Compound, Space group, Case, measured, Functional, Remark, Result
gas-phase ligand exchange SiH3N(CH3)2 + AlH3 → SiH4 + AlH2(N(CH3)2), -, -, -, r²SCAN-D4//ωB97X-D3(BJ), not checked against measurements, heat of reaction ΔH at 298 K -60.7 kJ mol⁻¹
ZnInGaO4 (indium gallium zinc oxide), #160, Y replacing In (Y_In), -, HSE06, this charge state isn't settled, d_NN(Y–O) at q = 0 2.24 angstrom; displacement of Y from the lattice site in charge state 0 0.14 angstrom
MeCHO adsorbed on amorphous SiO2 with 4.1 OH per nm², -, "coverage 0.69 per nm², reacted: its O on 1 Si, 1 of its C on 1 O, inserted into a surface bond, and in the surface 1 Si-O bond opened", -, r²SCAN+rVV10, "this method missed its lab check; one small patch, and a learned potential made the glass; the surface is metastable, as it has a lower form; other products may be lower", reactive adsorption energy relative to the gas-phase molecule (negative = exothermic) -1.59 eV
gas-phase dissociative electron attachment e⁻ + InMe2(acac) → InMe2⁻ + acac, -, acac: acetylacetonato, -, ωB97M-V//ωB97X-D3(BJ), not checked against measurements, thermodynamic threshold (T = 0 K) 2.89 eV
the gas-phase protolysis Ir(acac)(cod) + HCl → Ir(cod)Cl + Hacac, -, "Hacac: acetylacetone (enol), acac: acetylacetonate, cod: 1,5-cyclooctadiene", -, transition-state theory with Eckart tunneling on r²SCAN-D4//ωB97X-D3(BJ), the same calculation in ωB97M-V missed its lab check on rates, base-10 logarithm of the limiting high-pressure rate constant k_∞ in cm³ molecule⁻¹ s⁻¹ at 100 °C -17.2; base-10 logarithm of the limiting high-pressure rate constant k_∞ in cm³ molecule⁻¹ s⁻¹ at 200 °C -16.4; base-10 logarithm of the limiting high-pressure rate constant k_∞ in cm³ molecule⁻¹ s⁻¹ at 300 °C -15.8; base-10 logarithm of the limiting high-pressure rate constant k_∞ in cm³ molecule⁻¹ s⁻¹ at 400 °C -15.4
TiPt8, I4/mmm, -, -, LAK, not checked against measurements, spin-summed Fermi surface area 40.2 Å⁻²; mean Fermi velocity v_F 5.58 ×10⁵ m/s; DOS at E_F 0.943 states/(eV atom)
PtSi (platinum silicide), #62, "free-standing [100] nanowire (d = 0.74 nm), 16-atom Pt8Si8 repeat unit, axial transport at 300 K", -, r2SCAN, "not checked against measurements; partly reconstructed from the ideal cut; gapped, so only thermal carriers conduct and the value is very unsure", "conductance in the ballistic limit 0.227 G₀; specific ballistic conductance G_b/A 0.0410 ×10¹⁵ S/m²; ballistic conductance per unit area relative to bulk 0.0898; relative conductivity σ/σ_bulk (constant-τ approximation, same τ for both) 0.0176"
gaseous SiH3Br, -, name: bromosilane, -, B2GP-PLYP-D3(BJ)//ωB97X-D3(BJ), not checked against measurements; the ion is at best metastable, EA_adiab -0.07 eV; negative-ion vertical detachment energy 1.95 eV
Ta-terminated rock-salt TaN(111) / MnP-type NiSi(010) junction, -, "stack given from the bottom upwards, 10:3 matched surface cells, coherency strain up to 1.7%, azimuthal misorientation 7° between successive crystals' close-packed rows", -, r2SCAN, an idealized interface; a lower structure may exist, net areal charge density σ_Bader of the lower TaN 5.6 e/nm²; net Bader charge per area σ_Bader of the upper NiSi -5.6 e/nm²
Ni2Si (dinickel silicide), #62, "(100) slab, outer planes as cut: Ni/Si/Si/Ni at depths of 0.0/0.2/0.6/0.8 Å, axes: 5.0 × 3.7 × 7.0 Å", Ni2Si (Pnma): work function = 4.9 eV, optB88-vdW//rev-vdW-DF2, not checked against measurements, electron work function 4.84 eV
H interstitial near the amorphous Al2O3/amorphous InGaZnO4 interface, -, "5.2 Å deep in the amorphous Al2O3 measured from interface #2, number of bonds: 1 to O for charge +1 e, 1 to Al for charge -1 e", -, r2SCAN, one site in one model; the same calculation in HSE06 missed its lab check, effective correlation energy U for defect charge q = 0 -3.29 eV
gas-phase reaction BiEt3 + NH3 → BiEt2(NH2) + C2H6, -, -, -, CCSD(T)//PBE0-D3(BJ), not checked against measurements; the barrier from the reactants' complex may be much higher, "ΔH‡ (298 K), one step, relative to separated reactants 189.9 kJ mol⁻¹"
BH2OC(CH3)(CHC(CH3)(O)) on Cu(111), -, -, -, rev-vdW-DF2, this method missed its lab check, "energy of adsorption (negative = exothermic) -0.13 eV; E_form using BH3, H2O, CH4 and H2 gases as references 3.42 eV"
surface reaction RhH(CO)_ads → RhH_ads + CO_ads over Rh(111), -, -, -, optB88-vdW//rev-vdW-DF2, this method puts whole depositions too far uphill, ΔE_r (each adsorbed species calculated separately) 0.10 eV
clean Ru(0001) surface, -, "reaction HfCp(NMe2)3 → Hf(C5H5)(NMe2)2* + NMe2* (HfCp(NMe2)3 = (cyclopentadienyl)tris(dimethylamido)hafnium) at a full inhibitor layer of C6H6 (bound by C6H6 → C6H6*; 2.5 per nm²), A = 1.57 nm² per cell", -, r²SCAN+rVV10, "not checked against measurements; the inhibitors move aside, over an unknown barrier", energy change of reaction from isolated reactants to adsorbed products 1.65 eV
initial intermediate in the aqueous H2SO4-mediated hydrolysis of the Si-N linkage in SiF3-N(SiH3)2 (a molecular model of silicon nitride), -, "3 further explicit waters, etchant at 1 mol/L, its parts already together, associative path; at this point: adduct", -, B3LYP-D4/C-PCM, -, Si-N bond distance (bond to the leaving group) 1.736 angstrom; new Si–O bond length 1.713 angstrom; ∠(new ligand–central atom–leaving group) 122 °